{"formula": "monoclinic GeSi₃C₃Sn", "sg": "C2", "case": "+4.5% biaxial strain in the (001) plane", "xc": "SCAN", "remark": "doubtful", "directionally averaged hole effective mass (harmonic mean) [mₑ]": 0.345}